Simulation summary

crystal  case  theory  magnetization integrated over the atomic spheres of the Mo at 14.4 fs [Bohr magnetons]  magnetization integrated over the atomic spheres of the Mo at 26.79 fs [Bohr magnetons]  magnetization integrated over the atomic spheres of the Mo at 43.26 fs [Bohr magnetons]  magnetization integrated over the atomic spheres of the Mo at 62.05 fs [Bohr magnetons]  magnetization integrated over the atomic spheres of the Mo at 80.08 fs [Bohr magnetons]  magnetization integrated over the atomic spheres of the Mo at 105.96 fs [Bohr magnetons]
bare Mo(110)  recoil ejection of Mo from the surface, kick along the outward normal to the Mo atom, which has 10 Mo-Mo bonds to the surface and is outermost, 0.84 nm² cell at 0 K, one trajectory after a recoil of 8.041 eV  r²SCAN molecular dynamics  0.00  2.06  3.20  3.86  4.12  4.32